First-principles data

Within Boltzmann equation in the hybrid HSE06, RhAlO3 in R3c (temperature: 300) is found to have an average lattice thermal conductivity at 300 K (HSE06) of 37.9 W m-1 K-1, a lowest principal lattice thermal conductivity (LTC) at 300 K from an HSE06 phonon BTE calculation of 36.64 W m-1 K-1, a max/min LTC anisotropy at 300 K (DFT-HSE06 + BTE) of 1.11, a mode-averaged relative phonon linewidth ⟨Γ/ω⟩ (HSE06 + BTE, 300 K) of 0.60 % and a relative coherence contribution to the lattice thermal conductivity at 300 K (BTE, HSE06) of 0.58 %.